Computed values

Task: estimate the rev-vdW-DF2 result for SiH2I2* dissociation to SiH2I* + I* on the (111) face of Si-terminated CoSi2 carrying 3.6 CO per nm² (periodic surface cell of 1.12 square nanometres) (remark: not checked against measurements).
Answer: energy change of the surface reaction, each species adsorbed on its own -0.71 eV

Q: What does rev-vdW-DF2//r2SCAN+rVV10 give for the reaction O-Zr(C5H5)(NMe2)2* + OH → O-Zr(C5H5)(NMe2)(NMeCH2)* + H2O (hydrogen abstraction by a radical; following O-H* + ZrCp(NMe2)3 → O-Zr(C5H5)(NMe2)2* + HNMe2; the grafted Zr is bonded to one O of the surface) on α-cristobalite SiO2(101) slab with 4.9 single Si–OH groups per square nanometer of surface (computational cell spanning 1.63 nm^2) (remark: not checked against measurements)?
A: The ΔE from infinitely separated reactants to infinitely separated products is -1.45 eV.